gas-phase reaction SiCl3(OCH2CF3) → SiCl3 + OCH2CF3 by a collision-limit estimate on ωB97M(2)//PBE0-D3(BJ) (remark: not checked against measurements) -> log10 of the upper limit to the high-pressure-limit rate constant (s⁻¹) at 200 °C -34.5, log10 of the upper limit to the high-pressure-limit rate constant (s⁻¹) at 300 °C -25.0, log10 of the upper limit to the high-pressure-limit rate constant (s⁻¹) at 400 °C -18.3
gas-phase reaction Fe(C4H6)(CO)3 → Fe(CO)3 + butadiene, C4H6: butadiene by a collision-limit estimate on ωB97M(2)//PBE0-D3(BJ) (remark: not checked against measurements; far from the other functionals) -> log10 of the upper limit to the high-pressure-limit rate constant (s⁻¹) at 200 °C -23.1, log10 of the upper limit to the high-pressure-limit rate constant (s⁻¹) at 300 °C -15.3, log10 of the upper limit to the high-pressure-limit rate constant (s⁻¹) at 400 °C -9.9
the gas-phase reaction S(OH) → S + OH by a collision-limit estimate on CCSD(T)//PBE0-D3(BJ) (remark: not checked against measurements) -> log10 of the upper limit to the high-pressure-limit rate constant (s⁻¹) at 200 °C -18.2, log10 of the upper limit to the high-pressure-limit rate constant (s⁻¹) at 300 °C -12.2, log10 of the upper limit to the high-pressure-limit rate constant (s⁻¹) at 400 °C -8.0
the gas-phase reaction BMe2(acac) → BMe(acac) + Me, acac: acetylacetonato by a collision-limit estimate on ωB97M-V//PBE0-D3(BJ) (remark: not checked against measurements) -> log10 of the upper limit to the high-pressure-limit rate constant (s⁻¹) at 200 °C -6.6, log10 of the upper limit to the high-pressure-limit rate constant (s⁻¹) at 300 °C -2.2, log10 of the upper limit to the high-pressure-limit rate constant (s⁻¹) at 400 °C 0.9
gas-phase reaction Si(OMe)3(OtBu) → Si(OMe)2(OtBu) + OMe by a collision-limit estimate on CCSD(T)//PBE0-D3(BJ) (remark: not checked against measurements) -> log10 of the upper limit to the high-pressure-limit rate constant (s⁻¹) at 200 °C -38.4, log10 of the upper limit to the high-pressure-limit rate constant (s⁻¹) at 300 °C -28.3, log10 of the upper limit to the high-pressure-limit rate constant (s⁻¹) at 400 °C -21.1
the gas-phase reaction Ti(MeCp)F3 → Ti(MeCp)F2 + F by a collision-limit estimate on ωB97M(2)//PBE0-D3(BJ) (remark: not checked against measurements) -> log10 of the upper limit to the high-pressure-limit rate constant (s⁻¹) at 200 °C -39.8, log10 of the upper limit to the high-pressure-limit rate constant (s⁻¹) at 300 °C -29.8, log10 of the upper limit to the high-pressure-limit rate constant (s⁻¹) at 400 °C -22.8
the gas-phase reaction ZrCp(NEtMe)3 → ZrCp(NEtMe)2 + NEtMe by a collision-limit estimate on r2SCAN-D4//PBE0-D3(BJ) (remark: not checked against measurements) -> log10 of the upper limit to the high-pressure-limit rate constant (s⁻¹) at 200 °C -14.5, log10 of the upper limit to the high-pressure-limit rate constant (s⁻¹) at 300 °C -8.5, log10 of the upper limit to the high-pressure-limit rate constant (s⁻¹) at 400 °C -4.2
the gas-phase reaction MgEtCl → MgCl + Et by a collision-limit estimate on ωB97M-V//PBE0-D3(BJ) (remark: not checked against measurements) -> log10 of the upper limit to the high-pressure-limit rate constant (s⁻¹) at 200 °C -8.7, log10 of the upper limit to the high-pressure-limit rate constant (s⁻¹) at 300 °C -4.0, log10 of the upper limit to the high-pressure-limit rate constant (s⁻¹) at 400 °C -0.7
gas-phase reaction Hf(CF3)Cl3 → Hf(CF3)Cl2 + Cl by a collision-limit estimate on ωB97M(2)//PBE0-D3(BJ) (remark: not checked against measurements; a species has a lower, rearranged form) -> log10 of the upper limit to the high-pressure-limit rate constant (s⁻¹) at 200 °C -39.3, log10 of the upper limit to the high-pressure-limit rate constant (s⁻¹) at 300 °C -29.3, log10 of the upper limit to the high-pressure-limit rate constant (s⁻¹) at 400 °C -22.2
gas-phase reaction [InMe2(OMe)]2 → 2 InMe2(OMe) by a collision-limit estimate on r2SCAN-D4//PBE0-D3(BJ) (remark: not checked against measurements) -> log10 of the upper limit to the high-pressure-limit rate constant (s⁻¹) at 200 °C -2.6, log10 of the upper limit to the high-pressure-limit rate constant (s⁻¹) at 300 °C 1.3, log10 of the upper limit to the high-pressure-limit rate constant (s⁻¹) at 400 °C 4.0
the gas-phase reaction Ru(hfac)2(CO)2 → Ru(hfac)2(CO) + CO, hfac: hexafluoroacetylacetonato by a collision-limit estimate on r2SCAN-D4//PBE0-D3(BJ) (remark: not checked against measurements) -> log10 of the upper limit to the high-pressure-limit rate constant (s⁻¹) at 200 °C -4.3, log10 of the upper limit to the high-pressure-limit rate constant (s⁻¹) at 300 °C -0.4, log10 of the upper limit to the high-pressure-limit rate constant (s⁻¹) at 400 °C 2.3
gas-phase reaction VHCl3 → VCl3 + H by a collision-limit estimate on r2SCAN-D4//PBE0-D3(BJ) (remark: not checked against measurements) -> log10 of the upper limit to the high-pressure-limit rate constant (s⁻¹) at 200 °C -5.4, log10 of the upper limit to the high-pressure-limit rate constant (s⁻¹) at 300 °C -1.6, log10 of the upper limit to the high-pressure-limit rate constant (s⁻¹) at 400 °C 1.0
the gas-phase reaction PbBr2 → PbBr + Br by a collision-limit estimate on PBE0-D3(BJ) (remark: not checked against measurements; spin-orbit coupling is treated only roughly) -> log10 of the upper limit to the high-pressure-limit rate constant (s⁻¹) at 200 °C -15.1, log10 of the upper limit to the high-pressure-limit rate constant (s⁻¹) at 300 °C -9.7, log10 of the upper limit to the high-pressure-limit rate constant (s⁻¹) at 400 °C -6.0
the gas-phase reaction InMe2(NH2) → InMe(NH2) + Me by a collision-limit estimate on ωB97M(2)//PBE0-D3(BJ) (remark: not checked against measurements) -> log10 of the upper limit to the high-pressure-limit rate constant (s⁻¹) at 200 °C -11.6, log10 of the upper limit to the high-pressure-limit rate constant (s⁻¹) at 300 °C -6.3, log10 of the upper limit to the high-pressure-limit rate constant (s⁻¹) at 400 °C -2.6
gas-phase reaction FeF3 → FeF2 + F by a collision-limit estimate on ωB97M(2)//PBE0-D3(BJ) (remark: not checked against measurements) -> log10 of the upper limit to the high-pressure-limit rate constant (s⁻¹) at 200 °C -20.2, log10 of the upper limit to the high-pressure-limit rate constant (s⁻¹) at 300 °C -13.9, log10 of the upper limit to the high-pressure-limit rate constant (s⁻¹) at 400 °C -9.4
gas-phase reaction Ga(iPr-amd) → Ga + iPr-amd, iPr-amd: N,N'-diisopropylacetamidinato by a collision-limit estimate on ωB97M(2)//PBE0-D3(BJ) (remark: not checked against measurements) -> log10 of the upper limit to the high-pressure-limit rate constant (s⁻¹) at 200 °C -23.7, log10 of the upper limit to the high-pressure-limit rate constant (s⁻¹) at 300 °C -16.6, log10 of the upper limit to the high-pressure-limit rate constant (s⁻¹) at 400 °C -11.6
gas-phase reaction La(OAc)3 → La(OAc)2 + OAc by a collision-limit estimate on ωB97M(2)//PBE0-D3(BJ) (remark: not checked against measurements; the functionals disagree widely) -> log10 of the upper limit to the high-pressure-limit rate constant (s⁻¹) at 200 °C -45.3, log10 of the upper limit to the high-pressure-limit rate constant (s⁻¹) at 300 °C -34.0, log10 of the upper limit to the high-pressure-limit rate constant (s⁻¹) at 400 °C -26.1
gas-phase reaction SnMe3(OSiH3) → SnMe2(OSiH3) + Me by a collision-limit estimate on r2SCAN-D4//PBE0-D3(BJ) (remark: not checked against measurements) -> log10 of the upper limit to the high-pressure-limit rate constant (s⁻¹) at 200 °C -10.8, log10 of the upper limit to the high-pressure-limit rate constant (s⁻¹) at 300 °C -5.8, log10 of the upper limit to the high-pressure-limit rate constant (s⁻¹) at 400 °C -2.2
gas-phase reaction Ga(guan)3 → Ga(guan)2 + guan, guan: N,N'-diisopropyl-2-dimethylamidoguanidinato by a collision-limit estimate on ωB97M(2)//PBE0-D3(BJ) (remark: not checked against measurements) -> log10 of the upper limit to the high-pressure-limit rate constant (s⁻¹) at 200 °C -14.1, log10 of the upper limit to the high-pressure-limit rate constant (s⁻¹) at 300 °C -7.7, log10 of the upper limit to the high-pressure-limit rate constant (s⁻¹) at 400 °C -3.3
gas-phase reaction SeMe(OMe) → SeMe + OMe by a collision-limit estimate on ωB97M-V//PBE0-D3(BJ) (remark: not checked against measurements) -> log10 of the upper limit to the high-pressure-limit rate constant (s⁻¹) at 200 °C -5.7, log10 of the upper limit to the high-pressure-limit rate constant (s⁻¹) at 300 °C -1.6, log10 of the upper limit to the high-pressure-limit rate constant (s⁻¹) at 400 °C 1.3
gas-phase reaction AlMe(OMe)2 → AlMe(OMe) + OMe by a collision-limit estimate on CCSD(T)//PBE0-D3(BJ) (remark: not checked against measurements) -> log10 of the upper limit to the high-pressure-limit rate constant (s⁻¹) at 200 °C -35.0, log10 of the upper limit to the high-pressure-limit rate constant (s⁻¹) at 300 °C -25.6, log10 of the upper limit to the high-pressure-limit rate constant (s⁻¹) at 400 °C -19.1
gas-phase reaction MnCp(CO)2(NMe3) → MnCp(CO)2 + NMe3 by a collision-limit estimate on ωB97M(2)//PBE0-D3(BJ) (remark: not checked against measurements; far from the other functionals; a ground state's spin is unsure) -> log10 of the upper limit to the high-pressure-limit rate constant (s⁻¹) at 200 °C -2.1, log10 of the upper limit to the high-pressure-limit rate constant (s⁻¹) at 300 °C 1.9, log10 of the upper limit to the high-pressure-limit rate constant (s⁻¹) at 400 °C 4.6
gas-phase reaction SiH2(C2H4) → SiH2 + C2H4 by a collision-limit estimate on PBE0-D3(BJ) (remark: not checked against measurements) -> log10 of the upper limit to the high-pressure-limit rate constant (s⁻¹) at 200 °C -5.7, log10 of the upper limit to the high-pressure-limit rate constant (s⁻¹) at 300 °C -1.6, log10 of the upper limit to the high-pressure-limit rate constant (s⁻¹) at 400 °C 1.3
gas-phase reaction Ga(SH)3 → Ga(SH)2 + SH by a collision-limit estimate on PBE0-D3(BJ) (remark: not checked against measurements) -> log10 of the upper limit to the high-pressure-limit rate constant (s⁻¹) at 200 °C -18.7, log10 of the upper limit to the high-pressure-limit rate constant (s⁻¹) at 300 °C -12.3, log10 of the upper limit to the high-pressure-limit rate constant (s⁻¹) at 400 °C -7.8
gas-phase reaction CoCp(C2H4)(CO) → CoCp(C2H4) + CO by a collision-limit estimate on ωB97M(2)//PBE0-D3(BJ) (remark: not checked against measurements; far from the other functionals) -> log10 of the upper limit to the high-pressure-limit rate constant (s⁻¹) at 200 °C -13.2, log10 of the upper limit to the high-pressure-limit rate constant (s⁻¹) at 300 °C -7.6, log10 of the upper limit to the high-pressure-limit rate constant (s⁻¹) at 400 °C -3.7
gas-phase reaction [SiF2]2 → 2 SiF2 by a collision-limit estimate on ωB97M-V//PBE0-D3(BJ) (remark: not checked against measurements; at the collision or kT/h limit) -> log10 of the upper limit to the high-pressure-limit rate constant (s⁻¹) at 200 °C 13.0, log10 of the upper limit to the high-pressure-limit rate constant (s⁻¹) at 300 °C 13.1
gas-phase reaction PtBr3 → PtBr2 + Br by a collision-limit estimate on CCSD(T)//PBE0-D3(BJ) (remark: not checked against measurements; spin-orbit coupling is treated only roughly; the program warned about an electronic state) -> log10 of the upper limit to the high-pressure-limit rate constant (s⁻¹) at 200 °C -2.4, log10 of the upper limit to the high-pressure-limit rate constant (s⁻¹) at 300 °C 0.7, log10 of the upper limit to the high-pressure-limit rate constant (s⁻¹) at 400 °C 2.8
the gas-phase reaction NbCl5(OH2) → NbCl5 + H2O by a collision-limit estimate on CCSD(T)//PBE0-D3(BJ) (remark: not checked against measurements) -> log10 of the upper limit to the high-pressure-limit rate constant (s⁻¹) at 200 °C 9.7, log10 of the upper limit to the high-pressure-limit rate constant (s⁻¹) at 300 °C 10.8, log10 of the upper limit to the high-pressure-limit rate constant (s⁻¹) at 400 °C 11.6
gas-phase reaction GeH(NMe2)3 → GeH(NMe2)2 + NMe2 by a collision-limit estimate on CCSD(T)//PBE0-D3(BJ) (remark: not checked against measurements) -> log10 of the upper limit to the high-pressure-limit rate constant (s⁻¹) at 200 °C -14.3, log10 of the upper limit to the high-pressure-limit rate constant (s⁻¹) at 300 °C -8.2, log10 of the upper limit to the high-pressure-limit rate constant (s⁻¹) at 400 °C -3.9
the gas-phase reaction SnH2 → SnH + H by a collision-limit estimate on ωB97M(2)//PBE0-D3(BJ) (remark: not checked against measurements; spin-orbit coupling is treated only roughly) -> log10 of the upper limit to the high-pressure-limit rate constant (s⁻¹) at 200 °C -12.1, log10 of the upper limit to the high-pressure-limit rate constant (s⁻¹) at 300 °C -7.2, log10 of the upper limit to the high-pressure-limit rate constant (s⁻¹) at 400 °C -3.8
gas-phase reaction BF3(NHMe2) → BF3 + HNMe2 by a collision-limit estimate on ωB97M-V//PBE0-D3(BJ) (remark: not checked against measurements) -> log10 of the upper limit to the high-pressure-limit rate constant (s⁻¹) at 200 °C 5.7, log10 of the upper limit to the high-pressure-limit rate constant (s⁻¹) at 300 °C 7.9, log10 of the upper limit to the high-pressure-limit rate constant (s⁻¹) at 400 °C 9.4
gas-phase reaction TeHF → TeH + F by a collision-limit estimate on r2SCAN-D4//PBE0-D3(BJ) (remark: not checked against measurements; spin-orbit coupling is treated only roughly) -> log10 of the upper limit to the high-pressure-limit rate constant (s⁻¹) at 200 °C -20.8, log10 of the upper limit to the high-pressure-limit rate constant (s⁻¹) at 300 °C -14.4, log10 of the upper limit to the high-pressure-limit rate constant (s⁻¹) at 400 °C -10.0